* scandium aluminate perovskite, Sn-on-Sc substitution, substituted fraction x = 1/8: r²SCAN substitution energy 7.41 eV
* Ge₆Si₅C (Pm), As-on-Si substitution (site 2 of 5), substituted fraction x = 1/10: r²SCAN substitution energy 0.26 eV
* Y₆Te₃Se₂ (C2/m), S-on-Se substitution, substituted fraction x = 1/6: HSE06 substitution energy -0.37 eV
* NiPtRh₂ (P4/mmm), Co-on-Ni substitution, substituted fraction x = 1/8: r²SCAN substitution energy -0.16 eV
* MoZrTi₂C₄ (R3m), Lu-on-Zr substitution, substituted fraction x = 1/4: PBEsol substitution energy 0.86 eV
* wolframite-type MgMoO4 (P2/c), Re substituting for Mg, 1 in 4: PBEsol (remark: doubtful: two programs disagree under PBEsol) substitution energy 5.29 eV
* RuCa₃NaO₆ (R-3c), Ir-on-Ru substitution, substituted fraction x = 1/4: r2SCAN+rVV10 (remark: not the ground state) substitution energy 1.33 eV
* W₃NbCN₃ (Cm), Mo-on-W substitution (next to 1 C and 5 N), substituted fraction x = 1/9: HSE06 (remark: doubtful: it includes the strain energy of another functional's geometry) substitution energy -0.42 eV